DFT results

[DFT (r2SCAN)] TaKS2 in P63/mmc: density = 5.93 g/cm³, energy above competing phases = 40 meV/atom, cohesive energy = 5.01 eV/atom
[DFT (PBE)] NiCaSi2 in Cmcm: density = 3.76 g/cm³, cohesive energy = 4.50 eV/atom, states at Fermi level = 0.32 per eV per atom
[DFT (r2SCAN)] NiTa6Ge in Pm-3, no spin: density = 15.14 g/cm³, cohesive energy = 7.12 eV/atom, states at Fermi level = 1.50 per eV per atom
[DFT (PBE)] Zr3Sc4O12 in R3: density = 4.76 g/cm³, energy above competing phases = 15 meV/atom, cohesive energy = 7.29 eV/atom